* Al3 Cu1 Ga1 In1 O8 (space group No. 160): SevenNet-0 (machine-learned potential) (remark: without LO-TO splitting) highest optical phonon frequency at Γ 707 cm⁻¹
* Ga2 Pt1 Ru1 (space group No. 123): GGA-PBEsol (remark: without LO-TO splitting) highest optical phonon frequency at Γ 235 cm⁻¹
* Ca1 Rb2 Se4 Th1 (space group No. 10): GGA-PBEsol (remark: without LO-TO splitting) highest optical phonon frequency at Γ 203 cm⁻¹
* Ge2 V1 (space group No. 180), at the lattice parameters of TiGe2: SevenNet-l3i5 (machine-learned potential) (remark: without LO-TO splitting) highest optical phonon frequency at Γ 233 cm⁻¹
* ScBiO4 (space group C2/c): GGA-PBEsol (remark: without LO-TO splitting) highest optical phonon frequency at Γ 628 cm⁻¹
* TaGe2 (space group P6222), at 15 GPa: HSE12s (remark: without LO-TO splitting) highest optical phonon frequency at Γ 288 cm⁻¹
* Au1 Ni2 Sn2 (space group No. 156): r²SCAN (remark: without LO-TO splitting) highest optical phonon frequency at Γ 237 cm⁻¹
* CuAt (space group F-43m): PET-MAD-S 1.6 (machine-learned potential) (remark: without LO-TO splitting) highest optical phonon frequency at Γ 119 cm⁻¹
* Pt1 S3 Se1 Ti1 (space group No. 156): rVV10 (remark: without LO-TO splitting) highest optical phonon frequency at Γ 327 cm⁻¹
* La1 Mg1 N1 O1 (space group No. 123): GGA-PBEsol (remark: without LO-TO splitting) highest optical phonon frequency at Γ 483 cm⁻¹
* Mg4HgZnTe6 (space group P3m1): B3LYP (remark: without LO-TO splitting) highest optical phonon frequency at Γ 271 cm⁻¹
* Co1 Mg1 Sb1 (space group No. 216): GGA-PBEsol (remark: without LO-TO splitting) highest optical phonon frequency at Γ 267 cm⁻¹
* As1 Na2 P1 Rb4 (space group No. 187): PET-OMat-S+D3(BJ) (machine-learned potential) (remark: without LO-TO splitting) highest optical phonon frequency at Γ 164 cm⁻¹
* In2Al5Sb7 (space group I-4m2): PET-OMat-S+D3(BJ) (machine-learned potential) (remark: without LO-TO splitting) highest optical phonon frequency at Γ 334 cm⁻¹
* Ca2MgS3 (space group Cc), on the lattice of Ca2MgSe3: r²SCAN (remark: without LO-TO splitting) highest optical phonon frequency at Γ 254 cm⁻¹
* Ag2 Cd1 Se2 Sn1 Te2 (space group No. 42): GGA-PBEsol (remark: without LO-TO splitting) highest optical phonon frequency at Γ 201 cm⁻¹